DFT results

compound & symmetry & functional & heat of formation [eV/atom] & experiment \\
\hline
RbB$_4$CN$_3$ & Cmcm & r²SCAN & -1.0 & - \\
barium scandium technetium oxide Ba$_4$Sc$_3$TcO$_{12}$ & R$\bar{3}$m & r²SCAN & -3.1 & - \\
thorium iron silicide ThFe$_2$Si & Cmcm & r²SCAN+rVV10 & -0.2 & - \\
LaBiGa2O6 & Cmc21 & r²SCAN & -2.3 & - \\
W$_2$OsRh$_3$ intermetallic & P2/c & r²SCAN & -0.2 & - \\
zircon-type bismuth vanadate & - & r²SCAN & -2.1 & - \\
vanadium sulfide V$_9$S$_{11}$ & C2/m & r²SCAN & -1.2 & - \\
CsRbLaPd$_5$As$_2$ & Cmcm & r²SCAN & -0.7 & - \\
scandium indium phosphide ScInP$_2$ & P3m1 & r²SCAN+rVV10 & -0.8 & - \\
Zn$_{15}$Sn$_8$GeO$_{32}$ & C2/m & r²SCANh & -1.7 & - \\
MgScGaTiO6 & P2/m & r²SCAN & -3.1 & - \\
Be$_2$PN$_3$ & Cmc2$_1$ & r²SCAN & -1.2 & - \\
KZr2BO2 & P-3m1 & r²SCAN & -2.0 & - \\
Lu$_{16}$Ti$_{15}$SbO$_{56}$ & R$\bar{3}$m & r²SCAN & -3.5 & - \\
Mn$_2$Co$_2$Al$_7$ intermetallic & C2/m & r²SCAN & -0.3 & - \\
Zr$_2$In$_2$Si$_3$Te & Cmcm & r²SCAN+rVV10 & -0.6 & - \\
CdSiTe$_3$ & C222$_1$ & r²SCAN+rVV10 & -0.2 & - \\
Y$_2$Be$_2$SiO$_7$ & P2$_1$ & r²SCAN & -3.4 & - \\
CsCl-type MgRh & Pm-3m & r²SCAN & -0.5 & - \\
KSc$_8$Ta$_4$C$_8$Cl$_8$ & R$\bar{3}$m & r²SCAN & -1.6 & - \\
titanium nitride Ti$_{16}$N$_{17}$ & P$\bar{6}$m2 & r²SCAN+rVV10 & -1.9 & - \\
lanthanum bismuthide (LaBi) & I4/mmm & optB86b-vdW & -0.7 & LaBi (NaCl type, Fm-3m): formation enthalpy = -53 kcal/mol, or -1.15 eV/atom \\
HfTcRhIn & F-43m & r²SCAN & -0.5 & - \\
Ti$_3$CuAu$_2$ intermetallic & P2$_1$/m & r²SCAN & -0.4 & - \\
Ag$_2$Al$_6$AsP$_3$S$_4$ & Pm & r²SCAN & -0.8 & - \\
CsLa2CuTeSe3 & Cmcm & r²SCAN+rVV10 & -1.8 & - \\
LiCa$_3$Fe$_{12}$Ti$_{16}$O$_{48}$ & Cm & r²SCAN+U & -2.7 & - \\
FeCo2NiPt2 & Cmmm & r²SCAN & -0.2 & - \\
tungsten molybdenum sulfide W$_2$MoS$_6$ & Cmcm & r²SCAN+D4 & -0.9 & - \\
ZnSe & Pm-3n & r²SCAN+rVV10 & -0.7 & ZnSe (F-43m): formation enthalpy = -163 kJ/mol (298 K) \\
ScHf3Pt4Sn4 & P-43m & r²SCAN & -1.1 & - \\
lanthanum rhodium phosphide LaRh$_2$P & Cmcm & r²SCAN & -1.2 & - \\